Crystal & Space group & Case & Theory & Remark & Result \\
\hline
Cs2SeF2Cl4 & I4/mmm & +2.25% uniaxial strain along [110], other dimensions held & DFT-PBEsol & - & E_strain 0.693 meV/atom; uniaxial normal stress (compression negative) 0.356 GPa \\
monoclinic Co3 Ni1 Rh2 & #12 & +2% uniaxial strain along [001], other dimensions held & SevenNet-l3i5 (machine-learned potential) & - & E_strain 4.210 meV/atom; uniaxial normal stress (compression negative) 5.458 GPa \\
rhombohedral ordered Sn0.25Ge0.75 & #160 & +1% biaxial strain in the (0001) plane & PET-OMAD-S (machine-learned potential) & - & E_strain 1.752 meV/atom; mean in-plane stress (negative in compression) 1.096 GPa \\
orthorhombic Bi1 Cd1 In1 Mg1 & #47 & -1.6% uniaxial strain along [001] & MACE-MPA-0 (machine-learned potential) & doubtful: it relaxed to a cell whose proportions differ from the given one's by over 8% & E_strain 0.406 meV/atom; uniaxial normal stress (compression negative) -0.296 GPa \\
monoclinic ordered CdS0.25Se0.75 & #6 & -1.6% biaxial strain in the (001) plane & revTPSS & - & E_strain 3.054 meV/atom; mean in-plane stress (negative in compression) -0.996 GPa \\
tetragonal Br5 Hf1 I1 Rb2 & #107 & +1.5% shear strain between [110] and [001] & DFT-PBEsol & - & E_strain 0.191 meV/atom; shear stress component 0.118 GPa \\
C15 NbCr2 & #227 & +0.5% biaxial strain in the (001) plane & MACE-MPA-0 (machine-learned potential) & - & E_strain 0.543 meV/atom; mean in-plane stress (negative in compression) 1.240 GPa \\
cubic Ag1 N1 Ni3 & #221 & +3% biaxial strain in the (001) plane & DFT-HSE06 & doubtful & E_strain 2.433 meV/atom; mean in-plane stress (negative in compression) 2.966 GPa \\
cristobalite-type BAsO4 & #82 & -2.4% biaxial strain in the (110) plane & DFT (LDA) & - & E_strain 4.873 meV/atom; mean in-plane stress (negative in compression) -3.070 GPa \\
GeSb2S4 & R-3m & -2% biaxial strain in the (0001) plane & r2SCAN+rVV10 & - & E_strain 7.128 meV/atom; mean in-plane stress (negative in compression) -2.537 GPa \\
rhombohedral ordered Ga0.75Al0.25P0.5As0.5 & #160 & +1% biaxial strain in the (11-20) plane & DFT-r2SCAN & - & E_strain 2.353 meV/atom; mean in-plane stress (negative in compression) 1.730 GPa \\
orthorhombic Ni2 Ti1 & #63 & +2% uniaxial strain along [010] & r2SCAN+rVV10 & - & E_strain 2.355 meV/atom; uniaxial normal stress (compression negative) 3.191 GPa \\